Simulation summary

r2SCAN meta-GGA predicts that VC (Fm-3m) (in tension along [111], other stresses relaxed) (remark: run without spin, though a magnetic state lies lower at the highest stress) has a V-C bond length (most elongated bond of this type) under a tensile strain of 0% of 2.072 angstrom, a V-C bond length (most elongated bond of this type) under a tensile strain of 1% of 2.076 angstrom, a V-C bond length (most elongated bond of this type) under a tensile strain of 2.5% of 2.082 angstrom, a V-C bond length (most elongated bond of this type) under a tensile strain of 5% of 2.093 angstrom and a V-C bond length (most elongated bond of this type) under a tensile strain of 7.5% of 2.105 angstrom.